First-principles data

formula & space group & case & theory & calculated smallest direct gap [eV] \\
\hline
SrBi2TiO6 & R3, rhombohedral & at 6 GPa & SG4 & 2.885 \\
CsAgO2 & Pmmm & - & evGW@r2SCAN & 3.629 \\